Crystal, Space group, Theory, Remark, Result
cubic Xe(100)/tetragonal Ag₂ZnSnS₄(001), -, r2SCAN+rVV10, -, separation work 0.193 J/m^2; shortest nearest-neighbor distance across the interface 3.34 Å; interfacial dipole energy -0.466 eV
InOCl/PtTe₂ van der Waals heterostructure, -, r2SCAN+rVV10 with HSE06 band edges, this method failed a lab check: barrier for holes, Ev(PtTe₂) - Ev(InOCl) 4.02 eV
orthorhombic Ca₂Si(001)/tetragonal LaSF(001) interface, -, r2SCAN+rVV10 with HSE06 band edges, -, Ev(Ca₂Si) - Ev(LaSF) 2.63 eV; Ec(Ca₂Si) - Ec(LaSF) 0.958 eV
tetragonal ZrGeO₄(001)/orthorhombic Si₂CN₄(100), -, r2SCAN+rVV10, -, separation work 1.60 J/m^2; shortest nearest-neighbor distance across the interface 1.65 Å; interfacial dipole energy -0.582 eV
cubic Cu(110)/tetragonal CuBSe₂(110), -, r2SCAN+rVV10, -, shortest nearest-neighbor distance across the interface 2.09 Å; interfacial dipole energy -0.128 eV
CF/HfNCl van der Waals heterostructure, -, HSE06 with r2SCAN's spin-orbit shift, -, calculated bandgap of HfNCl 3.37 eV; calculated bandgap of CF 4.91 eV
titanium niobium carbide TiNbC₂, R3̄m, DFT-r2SCAN, -, net magnetic moment μ 0.00 μB/atom
GaTe/GeH van der Waals heterostructure, -, r2SCAN+rVV10 with HSE06 band edges, this method failed a lab check: barrier for holes, Ev(GeH) - Ev(GaTe) 0.521 eV